When the reaction O-H* + MoCl5 → O-MoCl4* + HCl at a full inhibitor layer of (dimethylamino)trimethylsilane (bound by SiMe3(NMe2) + H* → SiC3H9* + C2H7N; 2.5 per nm²) on low-cristobalite SiO$_2$(101) carrying 4.9 single (non-geminal) silanols per nm² (supercell area of 1.63 nm²) is calculated with rev-vdW-DF2//r²SCAN+rVV10 (remark: not checked against measurements), the ΔE‡ relative to the separated reactants is 1.59 eV, the barrier height measured from the adsorbed state is 2.02 eV, the ΔE$_{TS}$, inhibited minus uninhibited surface, each at its best site is 2.41 eV, the reaction energy with the products still adsorbed, referenced to the separated reactants is 1.09 eV and the energy of the separated products relative to the separated reactants is 0.66 eV.
We ran optB88-vdW//r²SCAN+rVV10 on the reaction MoO2(acac)2 → C10H13MoO6* + H* (by C-H scission; MoO2(acac)2 = bis(acetylacetonato)dioxomolybdenum) at a full inhibitor layer of bis(dimethylamino)dimethylsilane (bound by SiMe2(NMe2)2 → SiC4H12N* + C2H6N*; 1.3 per nm²), less one molecule per cell, on bare W(110) slab (supercell area of 1.48 nm²) (remark: not checked against measurements) and found that its ΔE‡ relative to the separated reactants is -4.87 eV, its barrier height measured from the adsorbed state is 0.43 eV, its ΔE$_{TS}$, inhibited minus uninhibited surface, each at its best site is 0.31 eV and its reaction energy with the products still adsorbed, referenced to the separated reactants is -5.78 eV.
We ran r²SCAN+rVV10 on the reaction Ru(EtCp)(NC4H4) → Ru(EtCp)* + NC4H4* (Ru(EtCp)(NC4H4) = (ethylcyclopentadienyl)(pyrrolyl)ruthenium) on bare (100) face of TiN (supercell area of 1.16 nm²) (remark: this method missed its lab check on barriers; a higher saddle may lie on the way; an approximate top, which may be no true saddle) and found that its ΔE‡ relative to the separated reactants is -0.54 eV.
We ran r²SCAN+rVV10 on the reaction O-H* + Hf(NO3)4 → O-Hf(NO3)3* + HNO3 at a full inhibitor layer of (dimethylamino)trimethylsilane (bound by SiMe3(NMe2) + H* → SiC3H9* + C2H7N; 2.5 per nm²), less one molecule per cell, on a-HfO$_2$ with a surface OH coverage of 6.7 per nm² (supercell area of 1.19 nm²) (remark: not checked against measurements; from a constrained structure, not a true saddle; one patch of a glass that a learned potential made; the true top may be higher) and found that its ΔE‡ relative to the separated reactants is -0.93 eV, its barrier height measured from the adsorbed state is 1.35 eV and its ΔE$_{TS}$, inhibited minus uninhibited surface, each at its best site is 0.64 eV.
When the reaction Ru(acac)3 → Ru(acac)2* + acac* (Ru(acac)3 = tris(acetylacetonato)ruthenium) at a full inhibitor layer of aniline (bound by aniline → C6H6N* + ½ H2; 1.9 per nm²) on bare Ru(0001) slab (supercell area of 1.57 nm²) is calculated with rev-vdW-DF2//r²SCAN+rVV10 (remark: not checked against measurements; an unconfirmed saddle; its electronic state is in doubt), the ΔE‡ relative to the separated reactants is 0.71 eV, the barrier height measured from the adsorbed state is 1.60 eV and the ΔE$_{TS}$, inhibited minus uninhibited surface, each at its best site is 3.84 eV.
When the reaction HfCp2Me2 → Hf(C5H5)2Me* + Me* (HfCp2Me2 = bis(cyclopentadienyl)dimethylhafnium) at a full inhibitor layer of butanethiol (bound by BuSH → C4H9S* + ½ H2; 6.1 per nm²), less one molecule per cell, on bare Cu(111) slab (supercell area of 1.48 nm²) is calculated with optB88-vdW//r²SCAN+rVV10 (remark: not checked against measurements; from a constrained structure, not a true saddle), the ΔE‡ relative to the separated reactants is 3.22 eV, the barrier height measured from the adsorbed state is 4.03 eV and the ΔE$_{TS}$, inhibited minus uninhibited surface, each at its best site is 3.31 eV.